First-principles data

1. [Sn(NH2OH)2(H2O)2]²⁺(aq), seesaw, singlet, ligand bound by 2 O on N, protonated at amine N ×2; ligand, in any protonation state: hydroxylamine: B3LYP-D4/C-PCM with 12 explicit outer waters mean bond length from Sn to the ligand's O on N 2.212 Å, mean tin–oxygen distance for inner-sphere water ligands 2.486 angstrom, H-bond count with outer waters (solute as donor) 8, nHB accepted from outer-shell waters 3